Calculated properties

CdMgO$_{4}$Zn$_{2}$ (#6) | PBEsol | bulk modulus: 126 GPa
CdSe$_{2}$Zn (#26) | PET-OMat-S (machine-learned potential) | bulk modulus: 50 GPa